Calculated properties

r2SCAN+rVV10 gives Ac2 Ce1 K3 Se6 (space group No. 12) an Ac 5f orbital occupancy per atom of 0.4, an Ac 5f-band center vs. VBM (occupied states) of -2.25 eV, a Se 4p orbital occupancy per atom of 4.8 and a Se 4p-band center vs. VBM (occupied states) of -2.47 eV.
r2SCAN meta-GGA predicts that As1 Mg2 O7 P1 (space group No. 8) has an atomic volume of 11.2 A^3/atom.
r2SCAN+U+rVV10 gives Br8 Cu2 K1 Mo1 (space group No. 2) a m$_{e}$* at 10° from the (010) plane normal of 2.9 m_e, an electron mass 12° off the [10$\bar{1}$] direction of 8.3 m_e and an electron effective mass along a direction 19° from [100] of 48 m_e.
r2SCAN+rVV10 gives C$_{20}$H$_{19}$NO$_{4}$S (space group No. 1) a ⟨q$_{Bader}$⟩(C) of 0.23 e, a ⟨q$_{Bader}$⟩(H) of 0.07 e, a ⟨q$_{Bader}$⟩(O) of -1.19 e, a ⟨q$_{Bader}$⟩(N) of -1.28 e and a ⟨q$_{Bader}$⟩(S) of 0.03 e.
r2SCAN meta-GGA predicts that Co2 Mg2 Y7 (space group No. 44) has a main component V$_{zz}$ of the EFG tensor at Co of 5.86 ×10²¹ V/m², an asymmetry parameter of the electric field gradient at Co of 0.94, a magnitude of the Co quadrupole coupling constant of 59.6 MHz and a highest NQR transition frequency for Co of 11.6 MHz.
r2SCAN meta-GGA gives B1 Ni1 Ru2 Y1 (space group No. 123) a magnitude of the B quadrupole coupling constant of 0.260 MHz and a highest NQR transition frequency for B of 0.130 MHz.
r2SCAN meta-GGA predicts that Sc8 Ti1 (space group No. 139) has an E$_{f}$ of 0.10 eV per atom.
r2SCAN+rVV10 gives CuH$_{2}$C$_{10}$O$_{4}$F$_{12}$ (space group No. 2) an E$_{f}$ of -1.20 eV per atom.
r2SCAN+rVV10 shifted to the HSE06 gap predicts that Ba2Ag2USe5 (space group C2/m) has a refractive index at 589 nm for light polarized at 9° to a of 2.63, a n(589 nm) at 49° from c of 2.72 and a principal refractive index at 589 nm (33° from b) of 2.75.
HSE06 hybrid DFT gives C$_{15}$H$_{10}$O$_{3}$ (space group No. 9) a calculated direct band gap of 2.96 eV and a calculated band gap with SOC of 2.96 eV.
HSE06 hybrid DFT predicts that Ba2MgFe2B2P4O18 (space group P-1) has a maximum absolute local magnetic moment on Fe (atomic-sphere integration) of 3.39 μB.
r2SCAN meta-GGA gives Cu1 Ga1 Pd14 (space group No. 38) a distance between the nearest palladium and copper atoms of 2.65 Å, a distance between the nearest palladium and gallium atoms of 2.65 Å and a nearest-neighbour spacing d(Pd–Pd) of 2.72 Å.